Calculated properties

Task: estimate the DD-PBE0 result for ordered Rb₂S₀.₅Se₀.₅ [P4/mmm].
Answer: calculated E_gap 4.0 eV

Q: What does WC give for CaGeTe₂ [P4/mmm]?
A: The calculated E_gap is 0.8 eV.

Q: What does LDA give for CH2As4 [Pm]?
A: The calculated E_gap is 0.0 eV.

Task: estimate the DD-r2SCANH result for GdCuO₂ [P6₃/mmc] (at 4.5 GPa).
Answer: calculated E_gap 4.2 eV